At the transition-state theory on r2SCAN+rVV10 level, the etch step (*Ge)2(*GeH)GeF + H2O(g) → (*Ge)(*GeH)GeF(OH) + *GeH (H2O breaking the Ge-Ge back bond) on Ge(100)-(2×1), with one H on each dimer atom (1.28 nm² cell) (remark: this method missed its lab check on barriers) shows a log10(r/s⁻¹) for barrier crossing per vacant site from the gas at 1 Torr and 25 °C of -15.9, a log10(r/s⁻¹) for barrier crossing per vacant site from the gas at 1 Torr and 250 °C of -8.2, a log10(r/s⁻¹) for barrier crossing per vacant site from the gas at 1 Torr and 600 °C of -3.9, a log10(k/s⁻¹) for barrier crossing from the adsorbed state at 25 °C of -13.7, a log10(k/s⁻¹) for barrier crossing from the adsorbed state at 250 °C of -3.1 and a log10(k/s⁻¹) for barrier crossing from the adsorbed state at 600 °C of 2.5.

At the HSE06-D3(BJ)//r2SCAN+rVV10 level, the reaction O-H* + O-GaEt2* → (O)2GaEt* + C2H6 (later ligand exchange; following O-H* + GaEt3 → O-GaEt2* + C2H6; the grafted Ga is bonded to one O and one OH of the surface) on OH-terminated amorphous SiO2 (4.1 OH/nm²) (surface supercell of 1.45 nm²) (remark: not checked against measurements; one patch of a glass that a learned potential made) shows a net reaction energy to the desorbed, separated products of -0.27 eV, a ΔE_rxn (adsorbed products, before desorption) of -0.52 eV and a product desorption energy of 0.24 eV.

According to HSE06 (partly with r2SCAN force constants) + T-matrix and Boltzmann transport, a Li interstitial in cubic diamond (carbon) (defects of charge +1 at 1 × 10²⁰ cm⁻³, no scattering by free electrons or holes) (remark: the same calculation in r2SCAN missed its lab check on dopants that give free carriers; from a small supercell, whose images affect the defect strongly) has a phonon thermal conductivity at 200 K of 3470 W m⁻¹ K⁻¹, a phonon thermal conductivity at 400 K of 1030 W m⁻¹ K⁻¹ and a phonon thermal conductivity at 600 K of 700 W m⁻¹ K⁻¹.

According to HSE06-D3//r2SCAN+rVV10, TiCl4 on the fully C–H terminated 4H-SiC(000-1) surface (undissociated, 1.02 molecules/nm²) (remark: not checked against measurements; the gap nearly closes, so it's sensitive to the cell and method) has an adsorbate binding energy Eb (more negative = stronger binding) of -0.56 eV.

According to HSE06 on r2SCAN geometries, magnesia (MgO) (space group Fm-3m) (under (001)[100] shear, all other stress components relaxed) (remark: the same calculation in r2SCAN missed its lab check) has an ideal shear strength τ_max (estimated at the strain where the r2SCAN stress peaks) of 28.9 GPa.

At the transition-state theory on optB88-vdW//r2SCAN+rVV10 level, bis(cyclopentadienyl)ruthenium adsorbed on a full inhibitor layer of butanethiol (bound by BuSH → C4H9S* + ½ H2; 5.7 per nm²) on bare ruthenium(0001) (A = 1.57 nm², P = 10 Pa) (remark: not checked against measurements; with estimated vibrations) shows a log10(θ) at adsorption-desorption equilibrium for the intact molecule, 250 °C, reactions ignored of -5.9.

According to r2SCAN-D4/SMD//B3LYP-D4, OH⁻-mediated Si–N bond scission in the SiCN model cluster Si(OH)3-NHCH3 in water (with 3 extra explicit water molecules and 1 M etchant, via an associative route) (remark: this method missed its lab check) has a Gibbs free energy of the fourth transition state (Si-N bond cleavage) relative to the separated reactants at 25 °C of -15.2 kJ mol⁻¹ and a product-complex free energy at 25 °C, referenced to the free reactants of -66.3 kJ mol⁻¹.

At the HSE06 level, a regular Si-Si bond with added 2 H near the interface of SiO2 on Si(001) (at a depth of 0.2 Å in amorphous SiO2 from interface 2) (remark: one site in one model; one charge is only metastable; the passivant doesn't stay bonded at the defect; this method missed its lab check) shows a +2/0 CTL with respect to the VBM of Si of -0.54 eV.

At the LAK on r2SCAN geometries level, an O atom (bonded to 1 In and 2 Ga; 3.85 Å from the defect) at an O vacancy holding one H (charge +1; as H on metal; the missing O was bonded to 2 Ga and 2 Zn; nearest metals Ga at 1.8 Å, Ga at 1.9 Å, Zn at 2.6 Å, Zn at 3.3 Å and Zn at 3.6 Å) in InGaZnO4 (amorphous, low density, 5.24 g/cm³) (remark: such values missed their lab check; a learned potential made the glass) shows a ¹⁷O C_Q of 4.76 MHz.

According to HSE06-D3(BJ)//r2SCAN+rVV10, the reaction O-H* + Sn(NMe2)4 → O-Sn(NMe2)3* + HNMe2 (first ligand exchange) on hydroxylated bixbyite In2O3(111) (3.4 bridging OH nm⁻²) (surface supercell of 1.78 nm²) (remark: r2SCAN+rVV10 missed its lab check on barriers; a barrierless path may exist) has an activation energy with respect to the adsorbed reactant of 0.21 eV, an ETS − E(separated reactants) of -1.74 eV, a reverse activation energy from the adsorbed products of 0.68 eV and an energetic span of the reaction path, desorption included (largest rise from any state to a later one) of 0.32 eV.

At the r2SCAN+rVV10 level, adsorbed Ir cluster of size n = 3 on Cu(111) (most favorable adsorption geometry found, cluster unreacted with the surface) (remark: this method missed its lab check) shows a cluster binding energy per atom vs. separated adatoms on the surface (positive = bound) of 1.16 eV, an adatom detachment energy (one atom, final state an isolated adatom) of 1.76 eV, a formation energy per atom with respect to bulk metal of 2.23 eV and a binding energy per atom relative to free atoms (positive = bound) of 5.35 eV.

According to LDA, wurtzite GaN with B on 8.33% of the cation sites ((0001) film at +2% biaxial strain, one quasi-random Ga44B4N48 cell, uniform polarization reversal through the layered hexagonal structure) (remark: the same calculation in r2SCAN+rVV10 missed its lab check; real films switch at far lower fields) has an intrinsic coercive field for forward switching, from the steepest slope of the energy path of 37.7 MV/cm and an intrinsic Ec from the steepest slope of the path (backward) of 37.9 MV/cm.

At the ωB97M-V//ωB97X-D3(BJ) level, the electron-induced loss of a singly charged oxygen cation from gas-phase PbO2 leaving neutral PbO and 2 free electrons (remark: not checked against measurements) shows a thermodynamic threshold (T = 0 K) of 15.37 eV.

At the transition-state theory on ωB97M-V//PBE0-D3(BJ) with Lindemann falloff level, the gas-phase reaction Ir(hfac)(CO)2 → Ir(CF3)(CO)2 + CF3C(O)CHCO (hfac: hexafluoroacetylacetonate) (remark: this method missed its lab check on main-group rates; the saddle lies below the separated products; a bond opens before this saddle, over an unknown barrier) shows an upper bound on the rate constant as log10(k/s⁻¹), 300 °C, 100 Pa N2 of -10.0.

According to transition-state theory on optB88-vdW//r2SCAN+rVV10, the reaction O-H* + HfCp2Cl2 → O-Hf(C5H5)2Cl* + HCl (HfCp2Cl2 = dichlorobis(cyclopentadienyl)hafnium) on amorphous Al2O3 with 7.2 OH per nm² (1.11 nm² cell, gas at 10 Pa) (remark: r2SCAN+rVV10 missed its lab check on sticking probabilities; no saddle was found; one patch of a glass that a learned potential made; the slab has a lower form; with estimated vibrations) has a log10 of the net rate per site in s⁻¹ at 150 °C, ignoring competing reactions of 4.1, a log10 of the net rate per site in s⁻¹ at 250 °C, ignoring competing reactions of 4.1, a log10 of the net rate per site in s⁻¹ at 350 °C, ignoring competing reactions of 4.0 and a log10 of the net rate per site in s⁻¹ at 450 °C, ignoring competing reactions of 4.0.

At the rev-vdW-DF2 level, RhI3 on Si-terminated MnP-type RhSi(011), axes b < a < c shows a change in zero-point energy upon adsorption of 0.02 eV, a sum of net atomic Bader charges over the adsorbate of -0.67 e, a ΔΦ upon adsorption (1 adsorbate per 1.58 nm²) of 0.41 eV and an upper end of the adsorbate's harmonic vibrational spectrum of 242 1/cm.

At the ωB97M-V//r2SCAN+rVV10 level, the reaction N-H* + SiMe2(C2H4CF3)(NMe2) → N-SiMe2(C2H4CF3)* + HNMe2 (SiMe2(C2H4CF3)(NMe2) = (dimethylamino)dimethyl(3,3,3-trifluoropropyl)silane) on non-crystalline Si3N4 with 4.3 surface NH2 and 4.3 surface NH per square nanometer (supercell area of 1.16 nm²) (remark: r2SCAN+rVV10 missed its lab check on barriers; its edge-sharing tetrahedra may be unusually reactive; one patch of a glass that a learned potential made; the slab has a lower form) shows an energy barrier with respect to the adsorbed state of 1.40 eV and an energy of the transition state with respect to the separated reactants of 0.44 eV.

At the TASK level, V_O + 2 F near the a-Al2O3/a-InGaZnO4 interface (at a depth of 0.2 Å in amorphous InGaZnO4 from interface 1) (remark: one site in one model; a metastable level in HSE06; the same calculation in HSE06 missed its lab check) shows a (+2/+1) charge transition level above the VBM of amorphous InGaZnO4 of 0.35 eV.

According to optB88-vdW//rev-vdW-DF2, the reaction MoO2I2* + Al* → MoO2I* + AlI* on Mo(321) precovered with 5.4 Al per nm² (A = 1.11 nm²) (remark: the same calculation in rev-vdW-DF2 missed its lab check on clean surfaces' barriers) has a transition-state energy relative to that on the clean surface, both referenced to the gas phase of 1.50 eV.

At the r2SCAN-D4//ωB97X-D3(BJ) level, the gas-phase dissociative ionization e⁻ + InMe(SiH3) → InMe + SiH3⁺ + 2 e⁻ (remark: not checked against measurements) shows a thermodynamic threshold (T = 0 K) of 9.47 eV.

According to rev-vdW-DF2, the band of the bend of OH bonded to Hf (one mode per cell) at the reacting site before the step OH* + CF3COOH → O2CCF3* + H2O on hydroxylated m-HfO2(-111) surface (OH coverage: 2.3 nm⁻² terminal, 2.3 nm⁻² bridging) (simulation cell of 1.3 nm²) (remark: such values missed their lab check in r2SCAN+rVV10) has a harm. freq. of 679 1/cm.

At the HSE06 on r2SCAN geometries level, a Zn atom (neighbours O at 1.89, 1.89 and 1.94 Å; nearest metal Zn at 2.94 Å; 2.18 Å from the defect) at an O vacancy (charge +1; the missing O was bonded to 1 In, 1 Ga and 1 Zn; nearest metals Ga at 2.0 Å, Zn at 2.2 Å, In at 2.3 Å, In at 2.9 Å and Zn at 3.2 Å) in amorphous In-Ga-Zn oxide (In:Ga:Zn = 2:1:3) (remark: a learned potential made the glass; this form is never the stable one in HSE06) shows a s-orbital spin population in the atom's PAW sphere of 0.004 electrons, a p-projected spin density integrated over the atomic PAW sphere of 0.011 electrons and a d spin density integrated over the atom's PAW sphere of 0.008 electrons.

At the HSE06 level, an O vacancy with added 2 F near the interface of amorphous SiO2 on amorphous InGaZnO4 (model 2) (at a depth of 3.2 Å in amorphous InGaZnO4 from interface 1) (remark: one site in one model; a nearby site is lower; a lower state of another sort isn't counted; a lower structure may be missing; includes a wider rearrangement of the stack; not checked against measurements) shows a binding energy, positive = bound, referenced to 2 separate F interstitial atoms 7.0 Å into the amorphous InGaZnO4, at EF = EV(a-InGaZnO4) of -2.63 eV and a BE (positive if bound) vs. 2 separate interstitial F 7.0 Å into a-InGaZnO4, EF at the a-InGaZnO4 gap centre of 3.53 eV.

According to transition-state theory on PBEsol with r2SCAN+rVV10's prefactor, the Mo monomer on Ta(110) with a quarter of the first-layer atoms replaced by Al (remark: not checked against measurements; the added element's arrangement is assumed; the prefactor is assumed, and may be tenfold off) has a single-path rate of place exchange between adatom and surface atom at 25 °C of 2.5e-12 s⁻¹, a single-path rate of place exchange between adatom and surface atom at 100 °C of 2e-07 s⁻¹, a single-path rate of place exchange between adatom and surface atom at 250 °C of 0.079 s⁻¹ and a single-path rate of place exchange between adatom and surface atom at 400 °C of 100 s⁻¹.